Calculated properties

crystal	symmetry	method	remark	result	measured
ordered Cd0.6Hg0.4Te	R3m, No. 160	PBE+D4	-	Voigt–Reuss–Hill shear modulus 11.31 GPa; Hill-averaged Young's modulus 31.02 GPa; C11 59.09 GPa; C12 32.95 GPa; C13 28.87 GPa	-
TiSn2Si3O12	P2, No. 3	rigid-ion Morse (force field)	-	Voigt–Reuss–Hill shear modulus 14.34 GPa; Hill-averaged Young's modulus 31.38 GPa; highest Gamma-point phonon wavenumber of the calculated cell 1011 cm-1; mixing energy relative to TiSiO4 and SnSiO4 in the P2 structure 1.288 meV/atom; polycrystalline Poisson's ratio ν (Hill average) 0.094; polycrystalline longitudinal sound velocity 3.171 km s⁻¹	-
Sr3GaN3	P63/m, No. 176	DFT (r2SCAN)	-	Voigt–Reuss–Hill shear modulus 41.17 GPa; Hill-averaged Young's modulus 102.6 GPa; C11 120.0 GPa; C12 32.26 GPa; C13 42.61 GPa; C33 133.0 GPa	-
Zr8C7N	Fm-3m, No. 225	PET-OMAD-S (machine-learned potential)	-	Voigt–Reuss–Hill shear modulus 147.3 GPa; Hill-averaged Young's modulus 361.6 GPa; C11 486.7 GPa; C12 88.59 GPa; C44 120.2 GPa; highest Gamma-point phonon wavenumber of the calculated cell 667.2 cm-1	-
ordered MnSi0.5Ge0.5	P21, No. 4	PET-OMat-S (machine-learned potential)	-	Voigt–Reuss–Hill shear modulus 95.99 GPa; Hill-averaged Young's modulus 222.9 GPa	-
La4HfZr2O12	R-3	MACE-MPA-0 (machine-learned potential)	-	Voigt–Reuss–Hill shear modulus 68.17 GPa; Hill-averaged Young's modulus 175.8 GPa; C11 280.6 GPa; C12 134.1 GPa; C13 89.65 GPa; C33 149.2 GPa	-
ordered Cs1.5Rb0.5O	R-3m, No. 166	SevenNet-l3i5+D3(BJ) (machine-learned potential)	-	Voigt–Reuss–Hill shear modulus 4.40 GPa; Hill-averaged Young's modulus 11.96 GPa; C11 25.43 GPa; C12 11.99 GPa; C13 8.99 GPa; C33 18.08 GPa	-
indium monoarsenide	-	DFT-PBE	doubtful	Voigt–Reuss–Hill shear modulus 18.84 GPa; Hill-averaged Young's modulus 50.05 GPa; C11 66.37 GPa; C12 39.71 GPa; C44 23.75 GPa; polycrystalline Poisson's ratio ν (Hill average) 0.328	shear modulus = 31.4 GPa (zincblende, isotropic polycrystal average), Young's modulus = 74 GPa, C11 = 83.29 GPa (zincblende, 298 K, n-type, ultrasound), C12 = 45.26 GPa (single crystal, 293 K), C44 = 39.59 GPa (zinc blende, 300 K), Poisson's ratio = 0.3
Ga6P3Sb2As	Pm	MACE-MPA-0 (machine-learned potential)	-	Voigt–Reuss–Hill shear modulus 33.18 GPa; Hill-averaged Young's modulus 84.48 GPa; highest Gamma-point phonon wavenumber of the calculated cell 336.6 cm-1; mixing energy relative to Ga2PAs and Ga2PSb in the Pm structure 8.670 meV/atom; polycrystalline Poisson's ratio ν (Hill average) 0.273; empirical Vickers hardness estimate 5.010 GPa	-
ordered Ta0.5Nb0.5P	Pc, No. 7	MACE-MPA-0 (machine-learned potential)	-	Voigt–Reuss–Hill shear modulus 122.1 GPa; Hill-averaged Young's modulus 307.8 GPa; polycrystalline Poisson's ratio ν (Hill average) 0.260; polycrystalline longitudinal sound velocity 6.473 km s⁻¹; transverse wave speed c_T in a polycrystalline solid 3.684 km s⁻¹; Debye characteristic temperature from elastic data 489.0 K	-
ordered InP0.5Sb0.5	R3m, No. 160	PET-MAD-S 1.6 (machine-learned potential)	-	Voigt–Reuss–Hill shear modulus 23.23 GPa; Hill-averaged Young's modulus 60.58 GPa; C11 84.71 GPa; C12 34.43 GPa; C13 31.94 GPa; C33 97.77 GPa	-
diamond-cubic Ge	Fd-3m	GFN1-xTB (tight binding)	-	Voigt–Reuss–Hill shear modulus 32.15 GPa; Hill-averaged Young's modulus 83.57 GPa; C11 103.5 GPa; C12 52.61 GPa; C44 37.60 GPa; polycrystalline Poisson's ratio ν (Hill average) 0.300	shear modulus = 52 GPa (300 K), Young's modulus = 133 GPa (single crystal, 298 K, whisker, along its axis), C11 = 129 GPa (single crystal, 300 K), C12 = 48.8 GPa (single crystal, 298 K), C44 = 67.7 GPa (diamond, single crystal, 300 K), Poisson's ratio = 0.28
ordered Na0.5Li0.5Ta0.5Nb0.5O3	R3, No. 146	MACE-MPA-0 (machine-learned potential)	-	Voigt–Reuss–Hill shear modulus 56.43 GPa; Hill-averaged Young's modulus 142.1 GPa; C11 182.1 GPa; C12 49.21 GPa; C13 56.70 GPa; C33 195.1 GPa	-
Cs2MnH3F3	Fmm2, No. 42	PET-OMat-S+D3(BJ) (machine-learned potential)	-	Voigt–Reuss–Hill shear modulus 5.37 GPa; Hill-averaged Young's modulus 14.43 GPa; highest Gamma-point phonon wavenumber of the calculated cell 1616 cm-1; polycrystalline Poisson's ratio ν (Hill average) 0.343; polycrystalline longitudinal sound velocity 2.495 km s⁻¹; transverse wave speed c_T in a polycrystalline solid 1.220 km s⁻¹	-
FeNiZnSn	P4mm, No. 99	MACE-MPA-0 (machine-learned potential)	doubtful: it relaxed to a cell whose proportions differ from the given one's by over 8%	Voigt–Reuss–Hill shear modulus 32.22 GPa; Hill-averaged Young's modulus 87.64 GPa; C11 115.1 GPa; C12 97.80 GPa; C13 93.95 GPa; C33 140.4 GPa	-
Ca6CoNiTi2O12	R32	CHGNet 0.3.0 (machine-learned potential)	-	Voigt–Reuss–Hill shear modulus 47.24 GPa; Hill-averaged Young's modulus 123.1 GPa; highest Gamma-point phonon wavenumber of the calculated cell 605.3 cm-1; mixing energy relative to Ca3NiTiO6 and Ca3CoTiO6 in the R-3c structure -0.242 meV/atom; polycrystalline Poisson's ratio ν (Hill average) 0.303; polycrystalline longitudinal sound velocity 6.487 km s⁻¹	-
Sr4HfNb3O12	P-1	SevenNet-0 (machine-learned potential)	-	Voigt–Reuss–Hill shear modulus 57.94 GPa; Hill-averaged Young's modulus 154.9 GPa; highest Gamma-point phonon wavenumber of the calculated cell 713.7 cm-1; mixing energy relative to SrHfO3 and SrNbO3 in the Pnma structure 21.48 meV/atom; polycrystalline Poisson's ratio ν (Hill average) 0.337; polycrystalline longitudinal sound velocity 6.220 km s⁻¹	-
ordered Zn0.5Cd0.5Te0.25Se0.5S0.25	P2, No. 3	PET-OMAD-S (machine-learned potential)	-	Voigt–Reuss–Hill shear modulus 19.84 GPa; Hill-averaged Young's modulus 53.14 GPa; highest Gamma-point phonon wavenumber of the calculated cell 263.0 cm-1; mixing energy relative to Zn4TeSe2S and Cd4TeSe2S in the P-42m structure 11.36 meV/atom; polycrystalline Poisson's ratio ν (Hill average) 0.339; polycrystalline longitudinal sound velocity 3.866 km s⁻¹	-
ordered RbH2Zn0.5Cd0.5OI3	P1, No. 1	MACE-MPA-0 (machine-learned potential)	-	Voigt–Reuss–Hill shear modulus 2.43 GPa; Hill-averaged Young's modulus 6.41 GPa; highest Gamma-point phonon wavenumber of the calculated cell 3531 cm-1; mixing energy relative to RbH2CdOI3 and RbH2ZnOI3 in the Cc structure -0.419 meV/atom; polycrystalline Poisson's ratio ν (Hill average) 0.318; polycrystalline longitudinal sound velocity 1.597 km s⁻¹	-
In6N5As	R3, No. 146	PET-OMAD-S (machine-learned potential)	-	Voigt–Reuss–Hill shear modulus 44.42 GPa; Hill-averaged Young's modulus 117.4 GPa; C11 177.5 GPa; C12 86.76 GPa; C13 66.93 GPa; C33 187.8 GPa	-
YSc2N3	Pmmm	DFT-PBE	-	Voigt–Reuss–Hill shear modulus 136.5 GPa; Hill-averaged Young's modulus 327.2 GPa	-
Na4MnNiCl8	P2/m	PET-OMat-S (machine-learned potential)	-	Voigt–Reuss–Hill shear modulus 12.28 GPa; Hill-averaged Young's modulus 32.03 GPa; highest Gamma-point phonon wavenumber of the calculated cell 260.3 cm-1; mixing energy relative to Na2MnCl4 and Na2NiCl4 in the Pbam structure 0.108 meV/atom; polycrystalline Poisson's ratio ν (Hill average) 0.304; polycrystalline longitudinal sound velocity 4.109 km s⁻¹	-
sperrylite (platinum diarsenide)	-	DFT-PBEsol	-	Voigt–Reuss–Hill shear modulus 91.73 GPa; Hill-averaged Young's modulus 229.9 GPa; C11 325.0 GPa; C12 70.47 GPa; C44 73.52 GPa; polycrystalline Poisson's ratio ν (Hill average) 0.253	-
MgPtMnO4	Imma	PET-OMat-S (machine-learned potential)	-	Voigt–Reuss–Hill shear modulus 44.03 GPa; Hill-averaged Young's modulus 118.7 GPa; highest Gamma-point phonon wavenumber of the calculated cell 613.0 cm-1; polycrystalline Poisson's ratio ν (Hill average) 0.348; polycrystalline longitudinal sound velocity 5.329 km s⁻¹; transverse wave speed c_T in a polycrystalline solid 2.571 km s⁻¹	-